First-principles data

Zn3Zr2Sc (space group P4/mmm), neutral vacancy on the Zn sublattice (next to 4 Sc and 4 Zr), 24-atom cell, from the pure elements by DFT (PBEsol) → formation energy 1.84 eV
InCoTiHf(110) (space group P4mm), 6.3 Å film by DFT (PBEsol) → work function 4.14 eV
Cu3Pt2Co2 (space group C2/m) by r2SCAN meta-GGA → lattice constant a 11.10 Å, lattice constant b 2.672 Å, lattice constant c 6.454 Å, density 12.99 g/cm³, mean distance to the nearest neighbour 2.554 Å, β of the conventional cell 111.1 °
Zn2Pd2Ca (space group P4/mbm) by HSE12s → density of states within about 0.4 eV of the Fermi level 0.295 states/eV per atom
MnAl2 (space group Fddd), (010) surface, 5.9 Å film by r2SCAN meta-GGA → density of states within about 0.2 eV of the Fermi level 0.542 states/eV per atom, spin polarisation near the Fermi level -54.67 %, largest spin moment on one atom 3.550 μB
ZnMg2O3(100) (space group Cmc21), 9.8 Å film by HLE17 → ionization potential 6.92 eV
Ag2BaSb2(110) (space group P4/nmm), 4.8 Å film by optB88-vdW (remark: doubtful: it includes the strain energy of another functional's geometry) → surface energy 0.63 J/m²
SnCsSb(11-20) (space group P63mc), 9.0 Å film by HSE12s → ionization potential 3.54 eV